Calculated properties

harmonic transition-state theory on optB88-vdW//rev-vdW-DF2 run on dissociation of adsorbed Al(CH3)2Cl into adsorbed Al(CH3)Cl and CH3 on Al-terminated Al3Ta(110) with 7.2 preadsorbed Br atoms per nm², 1.4 nm² cell (remark: the same calculation in rev-vdW-DF2 missed its lab check on clean surfaces' barriers; the barrier may be far too high, as the path may not begin at the reactant's lowest pose; the surface itself rearranges; counts from the reactant's rearranged layer; the top may be too high, as its layer is in a higher form than the reactant's; may include a further rebuilding of the surface; may be too fast, as any rise to the separated fragments isn't counted) finished: log10 of the reactive uptake coefficient at 300 °C, excluding site blocking by the layer = -11.7
optB88-vdW//rev-vdW-DF2 run on reaction chd* → cyclo[CH2CHCHCHCHCH]* + H* on Mo/Si-terminated tetragonal MoSi2(110), chd: 1,3-cyclohexadiene (remark: the same calculation in rev-vdW-DF2 missed its lab check; the barrier may be too low, as DFT didn't follow the whole path) finished: forward activation barrier from the adsorbed reactant = 0.97 eV, transition-state level on the energy profile, with the gas-phase reactant as zero = -0.86 eV
HSE06 run on MgZn3Se4 (space group P-43m), B interstitial (B_i), an ordered alloy (remark: a lower state may be missing; a charge may not be stable; the host's gap may be too narrow; this method missed its lab check) finished: (1+/0) CTL above the VBM = 2.17 eV, (1+/0) CTL below the CBM = 0.47 eV, (0/1−) CTL above the VBM = 2.33 eV, (0/1−) CTL below the CBM = 0.31 eV
r2SCAN with semicore states run on non-crystalline In–Ga–Zn oxide with [In]:[Ga]:[Zn] = 2:1:3, In atom (bonded to 6 O at 2.03 to 2.45 Å), defect-free, quenched sample 4 (remark: such values missed their lab check, which had only other elements; a learned potential made the glass) finished: nuclear quadrupole interaction constant C_Q(¹¹⁵In) = -352 MHz
transition-state theory on r2SCAN+rVV10 run on one Sb adatom on unpassivated Si(100) with buckled Si–Si dimers in a p(2×2) arrangement (remark: this method missed its lab check on barriers; the adatom is metastable, as it's lower once it enters or rearranges the surface; a lower route may have been missed; probably depends on the cell's size) finished: hop frequency per pathway in the second easiest direction at 25 °C = 5.6e-06 s⁻¹, hop frequency per pathway in the second easiest direction at 100 °C = 0.017 s⁻¹, hop frequency per pathway in the second easiest direction at 250 °C = 160 s⁻¹, hop frequency per pathway in the second easiest direction at 400 °C = 26000 s⁻¹
r2SCAN ΔSCF on r2SCAN+rVV10 geometries run on α-cristobalite SiO2(101) with 4.9 single silanols per nm², Cl atom (in BCl; bonded to B; accepting an H bond from O) of the adsorbed product of the step O-H* + O-BCl2* → (O)2BCl* + HCl (earlier: BCl3 binds at O-H and loses Cl as HCl), coverage 0.61 per nm² (remark: not checked against measurements; the product may have lower forms) finished: Cl 2p3/2 BE shift (reference: Cl attached to B in BCl3 vapor) = -1.02 eV, initial-state term of ΔEB(Cl 2p3/2) relative to Cl attached to B in BCl3 gas = -0.42 eV, Cl 2p3/2 core-level shift minus its initial-state part, relative to Cl bonded to B in gas-phase BCl3 = -0.60 eV
LAK on r2SCAN geometries run on amorphous In-Ga-O with In:Ga = 3:1, H atom (neighbours In at 1.86 Å (which has 5 O), In at 1.89 Å (5 O); nearest O at 2.26 and 2.58 Å) at an O vacancy with one H 3.2 Å away (charge -1; as H on metal; the missing O was bonded to 4 In; the metals nearest to the vacant site are In at 1.8 Å, In at 1.8 Å, In at 2.4 Å, In at 3.8 Å and In at 3.8 Å) (remark: such values missed their lab check, which had only other elements; a learned potential made the glass; metals trap two of the electrons, and in HSE06 such forms are almost never as stable as charge +1) finished: electric quadrupole coupling constant C_Q of the ²H nucleus = 0.050 MHz, EFG asymmetry parameter η = 0.41
PBEsol on r2SCAN+rVV10 geometries run on (001)-oriented rock-salt MgO/ZnO superlattice, 1 and 1 cation planes in turn, stress-free, space group P4/mmm, pseudocubic axes a ≤ b (remark: not checked against measurements) finished: average magnesium Born charge along a = 2.00 e, site-averaged b-axis Born effective charge of magnesium = 2.00 e, ⟨Z*cc⟩ of Mg = 2.03 e, average zinc Born charge along a = 2.36 e, site-averaged b-axis Born effective charge of zinc = 2.36 e, ⟨Z*cc⟩ of Zn = 2.35 e
r2SCAN-D4//ωB97X-D3(BJ) run on gas-phase WOF4 + (CH3)2NNH2 ⟶ WO(CH3N(CH3)NH)F3 + HF (remark: the same calculation in ωB97M-V missed its lab check on transition metals' reaction enthalpies) finished: H(products) − H(reactants) at 298 K = 5.5 kJ mol⁻¹
r2SCAN on r2SCAN+rVV10 geometries run on TiSi2(001) (Strukturbericht C54, clean surface), intact adsorbed CH3, coverage 0.64 per nm² (remark: the thin slab distorts; the surface is metastable, as it has a lower form) finished: post-adsorption work function φ = 3.67 eV
PBEsol ΔSCF on HSE06 geometries run on amorphous Al2O3 on amorphous InGaZnO4, Al atom (bonded to 3 O at 1.70 to 1.78 Å and 1 F at 1.76 Å; bonded to the added F; 2.0 Å into the amorphous Al2O3 from the interface) at an O vacancy with added H and F (charge +2; 0.1 Å into the amorphous Al2O3 from the interface) in a stack (remark: atoms' shifts narrowly missed their lab check; one small model of the interface; includes a wider rearrangement of the stack; the frozen core made Al's shifts 12% off in test molecules) finished: Al 2p core-level shift (CLS) referenced to the same atom in the defect-free cell = 0.72 eV, initial-state component of the Al 2p CLS vs. the same atom in the defect-free cell = 0.62 eV, final-state contribution to the Al 2p core-level shift relative to the same atom without the defect = 0.10 eV
LAK on r2SCAN geometries run on amorphous InGaZnO4, Zn atom (bonded to 3 O and 1 H; to 4 O without the defect; 1.72 Å from the defect) at interstitial H (charge -1; as H on metal; nearest metals Ga at 1.7 Å, Zn at 1.7 Å, Zn at 2.7 Å, Ga at 3.3 Å and Ga at 3.3 Å) (remark: such values missed their lab check; a learned potential made the glass; usually not the lowest form at this charge; includes a lasting rearrangement of the glass; the sign means little, as η is near 1) finished: C_Q (e²qQ/h) of ⁶⁷Zn = 17.4 MHz
HSE06 run on vacant Si site near the boundary between Si3N4 and a Si(001) substrate, 2.5 Å into the Si from interface 1, at a site bonded to 4 Si (remark: one site in one model; includes a wider rearrangement of the stack; the carrier is trapped on other atoms nearby; its rebonding leaves an atom further out short of a bond; not converged with the cell's size; this method missed its lab check) finished: effective U for charge state 0 = 0.22 eV, effective U for charge state -1 = 0.35 eV
r2SCAN ΔSCF on HSE06 geometries run on amorphous Al2O3/amorphous InGa3Zn2O8 heterostructure, O atom (bonded to 1 S at 1.50 Å and 1 Zn at 2.04 Å with an angle of 128°; bonded to the added S; 1.5 Å into the amorphous InGa3Zn2O8 from the interface) at an O vacancy with added S (charge +6; 0.3 Å into the amorphous InGa3Zn2O8 from the interface) in a stack (remark: atoms' shifts narrowly missed their lab check; one small model of the interface; includes a wider rearrangement of the stack; an unsure alignment; atoms move off their sites; the passivant doesn't stay bonded at the defect) finished: O 1s core-level shift (CLS) referenced to the same atom in the defect-free cell = 2.69 eV
HSE06 run on V_Al near the interface of coherently strained Al0.5Ga0.5N on GaN(0001), 6.0 Å into the Al0.5Ga0.5N from interface 2, the N face, (000-1), of GaN against Al0.5Ga0.5N, at a site bonded to 4 N (remark: one site in one model; this method missed its lab check) finished: isotropic part of the 14N hyperfine tensor at the atom with the largest spin, charge state 0 = 11.5 MHz
HSE06 ΔSCF on r2SCAN+rVV10 geometries run on HfO2(-111) (monoclinic, hydroxylated, 2.3 terminal OH nm⁻² + 2.3 bridging OH nm⁻²), surface O atom (bonded to Hf, and to Ta of the adsorbate; accepting an H bond from O; level with the adsorbate-free surface's top heavy atom) beside the adsorbed product of the step O-Ta(NtBu)(NEt2)2* + H2O → O-Ta(NtBu)(NEt2)(OH)* + HNEt2 (earlier: Ta(NtBu)(NEt2)3 binds at O-H and loses NEt2 as HNEt2), coverage 0.76 per nm² (remark: its lab check passed, but had no case like this; the product may have lower forms) finished: O 1s core-level binding energy (CLBE, from the surface's pre-adsorption vacuum level, aligned to one measured peak) = 535.53 eV, O 1s relative binding energy (substrate line set to zero) = 0.33 eV
HSE06 on r2SCAN+rVV10 geometries run on wurtzite ZnO with Cd on 8.33% of the cation sites, (0001) film at -2% biaxial strain, one quasi-random Zn44Cd4O48 cell, lowest unconstrained path found for polarization reversal in 48 formula units finished: theoretical band gap (at the transition state) = 2.31 eV
r2SCAN+rVV10 run on short-circuited capacitor of tetragonal P4mm PbZr0.5Ti0.5O3(001) with Rh-terminated RhAl(001) electrodes, 17 cation planes thick, ending in PbO, ordered alloy, CsCl-type RhAl strained to fit the film, abrupt single-domain model (remark: the same calculation in HSE06 missed its lab check; the electrode is strained by up to 5.2%) finished: electron barrier height for polarization directed away from the interface = 1.43 eV, electron Schottky barrier height with polarization pointing toward the interface = 1.01 eV, Φp (P pointing away from the interface) = 1.38 eV, p-type SBH (polarization into the interface) = 1.80 eV
PBEsol on r2SCAN+rVV10 geometries run on (111)-oriented polar orthorhombic HfO2 (space group Pca2_1) between short-circuited (0001)-oriented ruthenium electrodes, 6 cation planes thick, hcp Ru strained to fit the film, abrupt single-domain model, polarization counted from cubic fluorite, polarized from bottom to top, with one O vacancy just above cation plane 1 from the bottom (by its place in the cubic fluorite), on a site that is threefold in the bulk, one per 45 Å², neutral cell (remark: not checked against measurements; the vacancy moved to another sort of site, and these values are for that one) finished: uncorrected vacancy formation energy referenced to O2 at 0 K = 3.53 eV
optB88-vdW//rev-vdW-DF2 run on SiIN(C(CH3)(NCH(CH3)2))(CH(CH3)2) adsorbed on Ni/Si-terminated NiSi(010) (axes b < a < c) (remark: the same calculation in rev-vdW-DF2 missed its lab check) finished: E_form relative to CH4, NH3, SiH4, HI and H2 gases = 3.20 eV
rev-vdW-DF2 run on SiFI2(ads) → SiFI(ads) + I(ads) on clean Si-terminated ZrSi2(021), axes c < a < b (remark: not checked against measurements) finished: ΔE_rxn (species adsorbed separately) = -0.96 eV
ωB97M-V/SMD//B3LYP-D4 run on aqueous cleavage of the In-O bond of In(OH)2(H2O)-OZn(OH)(H2O)2 (a cluster model of an oxide of In, Ga, Zn or Sn, such as IGZO or ITO) by H2O2 (keeping its O-O bond), 3 further explicit waters, etchant at 1 mol/L, a path on which the metal first binds the new group (remark: this method missed its lab check; the metal has fewer neighbors than in many solids, so may react far more easily than its film; the metal may hold too few waters; ωB97M-V's barriers on metals are below measured ones; forms with a further bridge, which can be much lower, were left out) finished: contribution of implicit solvation to the free energy of activation at 25 °C = -14.7 kJ mol⁻¹, zero-point correction to the Gibbs free energy barrier at 25 °C = -2.1 kJ mol⁻¹, thermal enthalpy component of the free energy barrier at 25 °C = -0.7 kJ mol⁻¹, entropic component of the activation free energy (−TΔS, 25 °C) = 2.0 kJ mol⁻¹
DD-PBE0 on r2SCAN geometries run on amorphous Ga2O3 with one added Rh atom, charge 0, mean over cells' lowest sites (remark: not checked against measurements; a learned potential made the glass; charge or spin leaves the guest in some cells; an electronic state is unsure; this method may prefer other sites) finished: E_sol vs. isolated Rh atom = -2.44 eV
HSE06 run on substitutional defect Si_Se in an unsupported GaSe sheet one monolayer thick (remark: the defect holds the carrier little better than the perfect sheet does; a charge is only barely stable; such values missed their lab check) finished: (2+/1+) CTL above the VBM = -0.62 eV, (2+/1+) CTL below the CBM = 3.47 eV, ε(+2/+1) − E_vac = -6.93 eV